DFT results

When a Ga atom (bonded to 4 O; 3.42 Å from the defect) at an O vacancy holding one H (charge -1; as H on metal; the missing O was bonded to 1 In, 1 Ga and 1 Zn; nearest metals Ga at 1.8 Å, Zn at 2.1 Å, In at 2.3 Å, Zn at 2.9 Å and Zn at 3.2 Å) in amorphous InGaZnO4 of low density (5.24 g/cm³) is calculated with r²SCAN (remark: such values missed their lab check; a learned potential made the glass; it may ionize in a larger cell; metals trap two of the electrons, and in HSE06 such forms are almost never as stable as charge +1), the quadrupole coupling C_Q of ⁷¹Ga is -20.2 MHz and the field-gradient asymmetry η is 0.80.